Calculations on ZrLi₂AgNaO₄ (Cm) with hybrid DFT (HSE06) (remark: doubtful: it includes the strain energy of another functional's geometry) yield a ΔH_mix relative to Na₂Li₂ZrO₄ (C2/m) and Ag₂Li₂ZrO₄ (C2/m) of 0.407 meV per atom.

With TPSS, we obtain for Heusler InNi₂Sc a density of states within about 0.2 eV of the Fermi energy of 0.609 states/eV per atom and a ⟨v_F⟩ of 4.940 10⁵ m/s.